Calculated properties

Q: What does HSE06 give for C on O's site next to Lu on Hf's site in monoclinic HfO2 in P21/c (charge +2, spin 1/2, on the O site with 3 Hf at a mean 2.08 Å, about C1 symmetry, nucleus: Hf with 6 O at 2.06 to 2.22 Å and 1 C at 2.30 Å, 2.3 Å from the atom with the most spin) (remark: the isotropic part lacks core polarization)?
A: The smallest-magnitude principal value of the ¹⁷⁷Hf hyperfine tensor is 24.5 MHz, the ¹⁷⁷Hf principal hyperfine coupling constant (middle by magnitude) is 30.0 MHz and the largest-magnitude principal value of the ¹⁷⁷Hf hyperfine tensor is 62.4 MHz.